Calculated properties

According to r2SCAN with HSE06 band edges, interstitial Si in MgSe4Zn3 [P-43m, No. 215] (ordered phase of the alloy) (remark: a lower state may be missing; a charge may not be stable) has a lowest stable charge state q of -1 e. According to ωB97M-V/SMD//B3LYP-D4 with 12 explicit outer waters and a learned potential's vibrations, the aqueous conversion of [Pb(C2HO4)(H2O)2]⁺ (pyramidal, with the ion at the apex, singlet, ligand bound by 2 carboxyl O, protonated at carboxyl O) to [Pb(C2HO4)(H2O)6]⁺ (pentagonal bipyramidal, singlet, ligand bound by 1 carboxyl O, protonated at carboxyl O) (balanced by liquid water; ligand, in any protonation state: oxalate) (remark: not checked against measurements; unsure by about 10 kJ/mol) has a ΔG° at 25 °C of 16.0 kJ/mol.